Crystal & Symmetry & observed & Functional & Remark & ΔH$_f$ [eV atom⁻¹] \\
\hline
BeBaSiO$_4$ & Cm & - & r²SCAN & - & -3.22 \\
InSc$_2$LaN$_4$ & Pmmm & - & PET-OMat-S (machine-learned potential) & - & -1.10 \\
TaNbV & Imma & - & PBEsol & - & 0.04 \\
Mg2CdZnSeS3 & Pm & - & r²SCAN+D3(BJ)-ATM & doubtful: it includes the strain energy of another functional's geometry & -1.25 \\
OsV$_2$ & P$\bar{3}$m1 & - & SCAN & doubtful: it includes the strain energy of another functional's geometry & -0.53 \\
CaBa$_3$S$_4$ & Cmmm & - & LDA & - & -2.22 \\
Bi$_6$CaSr$_3$ & C2 & - & MACE-MPA-0 (machine-learned potential) & - & -0.69 \\
Pt$_3$GeSi$_2$ & C222 & - & OFR2 & doubtful & -0.35 \\
W$_4$TiHf & F$\bar{4}$3m & - & vdW-DF2 & doubtful: it includes the strain energy of another functional's geometry & -0.01 \\
TlPtF$_6$ & C2/m & - & r²SCAN+rVV10 & - & -1.71 \\
CuTaHf & P4/mmm & - & r²SCAN+rVV10 & - & 0.04 \\
MoTiCAs & P6$_3$mc & - & PET-MAD-S 1.6 (machine-learned potential) & - & -0.65 \\
Al$_3$InP$_4$ & I$\bar{4}$2m & - & RPA@r²SCAN & - & -0.69 \\
ZnIrTiY & F$\bar{4}$3m & - & PBEsol & - & -0.40 \\
RuMnCo$_2$Sc$_2$Ge$_4$ & C222 & - & MACE-MPA-0 (machine-learned potential) & not the ground state & -0.47 \\
A15 Mo$_3$Ge & - & formation enthalpy -21 kJ/mol & PET-OMAD-S (machine-learned potential) & - & -0.21 \\